| Compound | Space group | System | observed | Theory | Remark | Result |
|---|---|---|---|---|---|---|
| FeCoGa2 | P4/mmm | -3.6% uniaxial strain along [110], other dimensions held | - | PBEsol | - | total magnetic moment per atom 0.1 μ_B/atom |
| Co3Fe | P-3m1 | ordered, space group P-3m1, 25% unlike pairs | - | r2SCAN | - | density of states within about 0.4 eV of the Fermi energy 0.820 states/eV per atom; DOS spin polarization near E_F -68.83 %; largest on-site spin moment 2.779 Bohr magnetons |
| GaInSeTe | P-3m1 | - | - | PBE+D3(BJ) | - | formation enthalpy -0.3 eV/atom |
| rock salt magnesium monoxide | - | - | shear modulus = 131 GPa, Young's modulus = 310 GPa (ceramic, typical value), C11 = 294 GPa (periclase, single crystal, 298 K), C12 = 95.36 GPa (single crystal, 298 K) | PBE | - | hole eff. mass (directional harmonic avg.) 0.853 m₀; modulus of rigidity (Hill average) 120.0 GPa; aggregate Young's modulus Y (VRH) 285.1 GPa; c11 275.1 GPa; c12 91.09 GPa |
| LuScGaN3 | I4mm | - | - | PBEsol | - | ρ 8.043 g cm⁻³; average nearest-neighbor distance 2.145 Å; lattice constant a 3.205 Å; cell length c 13.33 Å; average Lu-site bond length (6 nearest neighbors) 2.273 Å |
| Zn2CdSe3 | P3m1 | - | - | PBE | - | cell volume per atom 26 Å3/atom |
| nickel monoxide | - | nanosheet, lattice parameters set to CuO values | - | PBE | - | work function 5.0 eV |
| Hf8C3N3 | Cm | ordered, space group Cm, 67% unlike pairs | - | SevenNet-0 (machine-learned potential) | - | formation enthalpy -1.2 eV/atom |
| HfZrO4 | Pc | at 3 GPa | - | PBE | doubtful | hole eff. mass (directional harmonic avg.) 2.602 m₀ |
| AlInCu2O4 | P-3m1 | - | - | PBE0 | - | calculated E_g 2.9 eV |
| WMoSe4 | - | sheet | - | LAK | - | electron affinity χ 3.6 eV |
| AsNbO4 | Pna21 | - | - | PBEsol | - | cell volume per atom 13 Å3/atom |